DFT results

Task: estimate the r2SCAN+rVV10 result for the band of the Si-O stretch of OH bonded to Si (mixed with the bend of OH bonded to Si; motion of the slab's own bonds; one mode per cell) at the reacting site before the step Hf-O-H* + Hf(NMe2)4 → Hf-O-Hf(NMe2)3* + HNMe2 (earlier: HfCl4 binds at O-H and loses Cl as HCl, then H2O replaces the grafted group's Cl with OH, releasing HCl (three times)) on α-cristobalite SiO2(101) with 4.9 single silanols per nm² (1.6 nm² cell) (remark: not checked against measurements).
Answer: per-cell infrared absorption intensity for light polarized normal to the surface 60 km/mol

Task: estimate the r2SCAN+rVV10 result for the band of the Si-N stretch of NH2 bonded to Si (2 modes per cell) at the reacting site after the step N-H* + Hf(NMe2)4 → N-Hf(NMe2)3* + HNMe2 on amorphous Si3N4 with 4.3 NH2 and 4.3 NH per nm² (1.2 nm² cell) (remark: not checked against measurements; one small patch, and a learned potential made the glass; the product may have lower forms).
Answer: per-cell infrared absorption intensity for light polarized normal to the surface 29 km/mol

Task: estimate the rev-vdW-DF2 result for the band of the C-C stretch of CH bonded to two C and Hf (mixed with the bend of CH bonded to two C and Hf; C-C stretch of CH3 bonded to C; the highest in wavenumber of 3 such; 2 modes per cell) at the reacting site after the step Si-H* + Hf(MeCp)2Me(OMe) → Si-Hf(MeCp)2(OMe)* + CH4 on hydrogen-terminated silicon (100)-(2×1) with one hydrogen atom at each end of every dimer (cell area 1.2 nm²) (remark: not checked against measurements; the product may have lower forms).
Answer: per-cell infrared absorption intensity for light polarized normal to the surface 5.4 km/mol